{"formula": "Ga4InAs3Sb2", "sg": "Imm2, No. 44", "xc": "PET-OMat-S (machine-learned potential)", "elastic Debye temperature θ_D [K]": 258.3}
{"formula": "half-Heusler LuNiSb", "sg": "F-43m", "case": "neutral Ni vacancy, 24-atom cell, from the pure elements", "xc": "DFT (r2SCAN)", "remark": "doubtful: it includes the strain energy of another functional's geometry", "E_form [eV]": 0.63}